Computed values

Compound  Symmetry  Case  Theory  Remark  Result
Cd-Au-Ag compound Cd5AuAg2  Immm, No. 71  -  MACE-MPA-0 (machine-learned potential)  doubtful: it relaxed to a cell whose proportions differ from the given one's by over 8%  transverse speed of sound in a polycrystal 1.298 km/s; elastic Debye temperature 160.9 K
magnesium gallium lead nitride MgGa2PbN4  I-42m, No. 121  -  PBEsol  -  hole mass (harmonic mean over directions) 0.220 m_e; shear modulus (Hill average) 70.36 GPa; Young's modulus (Hill average) 181.5 GPa; elastic constant C11 189.7 GPa; elastic constant C12 120.1 GPa
Rh2CuAl  P4/mmm  -  RPA@r2SCAN  -  formation energy -0.52 eV per atom
ordered SrGe0.5Si0.5N2  I-4, No. 82  -  B3PW91  -  calculated smallest direct gap 5.178 eV
Ca2LaLu  P4mm  -  r2SCAN+D3(BJ)  -  volume 37.0 Å³ per atom
delafossite CuInO2  R-3m, No. 166  +3.6% [0001]/[1-100] shear strain  SevenNet-0 (machine-learned potential)  -  energy relative to the unstrained cell 0.634 meV/atom; shear stress 0.394 GPa
BaNiZnF6  P312  -  r²SCAN  -  volume 15.3 Å³ per atom
ordered Sc0.25In0.25Al0.25Ga0.25N  Cm, No. 8  -  r²SCAN  -  formation energy -0.82 eV per atom